{"formula": "amorphous HfO2 with a surface fluorine density of 6.7 nm⁻²", "case": "surface Hf atom (bonded to 3 O and 4 F, and to N of the adsorbate; 2.6 Å below the adsorbate-free surface's top heavy atom) beside intact adsorbed SiMe3(NHSiMe3), coverage 0.84 per nm²", "xc": "PBEsol ΔSCF on r²SCAN+rVV10 geometries", "remark": "its lab check passed, but had no case like this; one small patch, and a learned potential made the glass; the surface is metastable, as it has a lower form; its calibration, in a metal, may not carry over; less sure for a transition metal in a compound", "Hf 4f7/2 core ionization energy (relative to the vacuum level of the surface with no adsorbate, calibrated using one experimental peak) [eV]": 22.22}
{"formula": "CH2 adsorbed on Rh(111) precovered with 1.9 (EtCp) per nm²", "case": "1.57 nm² cell", "xc": "RPBE//rev-vdW-DF2", "remark": "the same calculation in rev-vdW-DF2 missed its lab check on clean surfaces", "formation energy w.r.t. CH4(g) + H2(g) [eV]": 1.06}
{"formula": "Si0.5Ge0.5(100), with OH on each dimer's Si and H on its Ge, on alternate sides of the row", "case": "band of the skeletal bend at Si bonded to three C and O (mixed with the motion of the slab's own bonds; one mode per cell) at the reacting site after the step O-H* + SiMe3(NMe2) → O-SiMe3* + HNMe2, 1.2 nm² cell", "xc": "r²SCAN+rVV10", "remark": "not checked against measurements; one random arrangement of the alloy; the product may have lower forms", "absolute IR intensity A per cell (E-field perpendicular to the surface) [km/mol]": 3.0}
{"formula": "amorphous Al2O3 on amorphous In3GaZn2O8", "case": "Al atom (bonded to 5 O at 1.75 to 1.91 Å; 2.3 Å from the defect's centre; 5.3 Å into the amorphous Al2O3 from the interface) at interstitial H (charge +1; 3.6 Å into the amorphous Al2O3 from the interface) in a stack", "xc": "r²SCAN ΔSCF on HSE06 geometries", "remark": "atoms' shifts narrowly missed their lab check; one small model of the interface; includes a wider rearrangement of the stack; the frozen core made Al's shifts 12% off in test molecules", "Al 2p chemical shift relative to the same atom in the absence of the defect [eV]": 0.88}
{"formula": "rhenium cluster (n = 4) on a monolayer MoTe2 support", "case": "lowest form found, unreacted with the surface", "xc": "HSE06+D3(BJ)//r²SCAN+rVV10", "remark": "the same calculation in r2SCAN+rVV10 missed its lab check; rests on an intact structure that is metastable against reacting with the surface", "average energy per atom needed to remove all atoms of the cluster from the surface to vacuum as free atoms [eV]": 3.73, "fragmentation energy, N → 2 + 2 atoms, both fragments adsorbed [eV]": 4.21}
{"formula": "hydroxylated α-Al2O3(0001), with 15.3 bridging OH per nm²", "case": "C atom (in C9H24N3Zr; bonded to 2 H, N and C; one of 3 alike) of the adsorbed product of the step O-H* + Zr(NEtMe)4 → O-Zr(NEtMe)3* + HNEtMe, coverage 0.73 per nm²", "xc": "r²SCAN ΔSCF on r²SCAN+rVV10 geometries", "remark": "its lab check passed, but had no case like this; the product may have lower forms", "C 1s core ionization energy (relative to the vacuum level of the surface with no adsorbate, calibrated using one experimental peak) [eV]": 289.35}
{"formula": "gas-phase reaction SnCl4 + H2O2 → Sn(OOH)Cl3 + HCl", "xc": "transition-state theory with Eckart tunneling on ωB97M-V//ωB97X-D3(BJ)", "remark": "this method missed its lab check on rates", "log10 of the high-pressure-limit rate constant (cm³ molecule⁻¹ s⁻¹) at 100 °C": -23.0, "log10 of the high-pressure-limit rate constant (cm³ molecule⁻¹ s⁻¹) at 200 °C": -21.0, "log10 of the high-pressure-limit rate constant (cm³ molecule⁻¹ s⁻¹) at 300 °C": -19.6, "log10 of the high-pressure-limit rate constant (cm³ molecule⁻¹ s⁻¹) at 400 °C": -18.7}
{"formula": "freestanding ZrO2 membrane with (001) faces and 2 cation layers, derived from the polar oIII polymorph (Pca2_1)", "case": "polar axis c, 1×2 cell, with 1 × (O²⁻ added on the positive face and O²⁻ taken off on the negative face) per 53 Å² cell, faces named by its polarization as cut", "xc": "r²SCAN+rVV10", "remark": "not checked against measurements; the film left that phase as it relaxed, and what it became depends on the search", "d_1,2 (cation layers numbered from the P+ surface) [Å]": 2.281}
{"formula": "diamond cubic silicon", "case": "Au at a substitutional site complexed with an O interstitial defect (Au_Si–O_i), in its lowest form at each charge", "xc": "hybrid DFT (HSE06)", "hydrostatic strain-induced shift in formation energy for charge state q = -1 at ΔV/V = -1.5%, with EF at the valence band maximum [meV]": 121, "hydrostatic strain-induced shift in formation energy for charge state q = -1 at ΔV/V = +1.5%, with EF at the valence band maximum [meV]": -120, "E_f(ε) − E_f(0) for charge state q = -1 with EF at the VBM, biaxial strain ε = -2% in the (001) plane, most favorable orientation [meV]": -76, "E_f(ε) − E_f(0) for charge state q = -1 with EF at the VBM, biaxial strain ε = +2% in the (001) plane, most favorable orientation [meV]": -542, "formation enthalpy change of the defect in charge state -1 with uniaxial loading along [110] to -1% strain, preferred orientation, Fermi energy at the valence-band edge [meV]": -113, "formation enthalpy change of the defect in charge state -1 with uniaxial loading along [110] to +1% strain, preferred orientation, Fermi energy at the valence-band edge [meV]": -174}
{"formula": "amorphous 1:1:2 indium-gallium-zinc oxide", "case": "O atom (bonded to 1 In and 3 Zn; 3.99 Å from the defect) at interstitial H (charge -1; as a hydroxyl; nearest metals Zn at 2.4 Å, Zn at 2.4 Å, Zn at 2.5 Å, Zn at 2.8 Å and In at 2.9 Å)", "xc": "HSE06 on r²SCAN geometries", "remark": "such values missed their lab check; a learned potential made the glass; it may ionize in a larger cell; metals trap two of the electrons, and in HSE06 such forms are almost never as stable as charge +1; includes a lasting rearrangement of the glass", "¹⁷O NMR quadrupolar coupling parameter C_Q [MHz]": 2.96}
{"formula": "molybdenum (Mo)", "sg": "Im-3m, cubic", "case": "ordered alloy formed by replacing 1 out of every 16 Mo atoms with Y, neutral Mo15Y cell of symmetry Pm-3m", "xc": "DFT (r2SCAN)", "remark": "good to about 1 Å³", "ΔV per Y atom vs. the undoped host [Å^3]": 7.4}
{"formula": "isolated Ca atom on defective free-standing ML 1T-HfSe2 (one V_Se, upper Se sublayer)", "xc": "RPBE on r²SCAN+rVV10 geometries", "remark": "not checked against measurements; may not be converged", "activation energy for passing through the sheet from above, starting from the landing site [eV]": 2.99, "out-of-plane diffusion barrier across the sheet from the bottom side, from the landing site [eV]": 2.79}
{"formula": "amorphous Ga-Zn oxide (Ga:Zn = 2:1)", "case": "O atom (bonded to 2 Ga and 1 Zn; 3.14 Å from the defect) at an O vacancy holding one H (charge -1; as H on metal; the missing O was bonded to 3 Ga; nearest metals Ga at 1.5 Å, Ga at 1.7 Å, Ga at 2.1 Å, Zn at 3.6 Å and Ga at 3.6 Å)", "xc": "LAK on r²SCAN geometries", "remark": "such values missed their lab check; a learned potential made the glass; metals trap two of the electrons", "¹⁷O NMR quadrupolar coupling parameter C_Q [MHz]": 4.49}
{"formula": "short-circuited Ru(0001)/HfO2(111)/Ru(0001) capacitor with a polar Pca2_1 film", "case": "6 cation planes thick, hcp Ru strained to fit the film, abrupt single-domain model, polarization counted from cubic fluorite, polarized from bottom to top, with one O vacancy just above cation plane 4 from the bottom (by its place in the cubic fluorite), on a site that is fourfold in the bulk, one per 45 Å², neutral cell", "xc": "LDA on r²SCAN+rVV10 geometries", "remark": "not checked against measurements", "ΔE_vac (ref. O2, 0 K, uncorrected) [eV]": 6.68}
{"formula": "β-Ga2O3 (C2/m) with La on 1.67% of the Ga sites (6.3×10²⁰ cm⁻³)", "case": "periodic array of neutral dopants, site beside 6 O, at the undoped r2SCAN lattice, no spin-orbit coupling", "xc": "TASK on r²SCAN geometries", "remark": "the same calculation in HSE06 missed its lab check; other states lie between the host-like edges", "computed doping-induced band gap change between the host-like band edges [eV]": 0.065}
{"formula": "reaction H2* + O* → OH* + H* on Si-terminated Mo3Si(110) precovered with 14.8 O per nm²", "case": "1.35 nm² cell", "xc": "harmonic transition-state theory on r²SCAN+rVV10//rev-vdW-DF2", "remark": "the same calculation in rev-vdW-DF2 missed its lab check on clean surfaces' barriers; the surface itself rearranges; the layer rearranges into a higher form than its reference, and a lower one may exist; the layer has a lower arrangement that the search missed; may be too fast, as any rise to the separated fragments isn't counted", "log10 of the reverse rate constant in s⁻¹ at 300 °C, per site at unit coverages": -10.9}